DFT results

The In_Cd defect in wurtzite-stannite Cu2CdGeS4 (at the allowed chemical potentials that minimize its formation energy) was studied in r²SCAN with HSE06 band edges, where its energy of formation for net charge +1 with the electron chemical potential at the VBM equals -0.36 eV, its energy of formation for net charge 0 with the electron chemical potential at the VBM equals 1.21 eV and its energy of formation for net charge -1 with the electron chemical potential at the VBM equals 2.89 eV.